Calculated properties

Task: estimate the MACE-MPA-0 (machine-learned potential) result for hexagonal ordered Sn0.5Ge0.5 [P63mc] (uniaxial strain ∥ [0001]: +2.4%).
Answer: strain energy per atom 4.450 meV/atom and applied uniaxial stress (σ > 0 for tension) 1.992 GPa

Q: What does vdW-DF-C09 give for trigonal Hf2ZrSSe5 [P3m1] (-1.6% biaxial strain parallel to (0001))?
A: The strain energy per atom is 5.820 meV/atom and the mean in-plane stress (negative in compression) is -2.509 GPa.